Simulation summary

crystal, space group, method, total magnetic moment per atom [μ_B/atom]
Ti2TcAl, Pmma, DFT (PBEsol), 0.00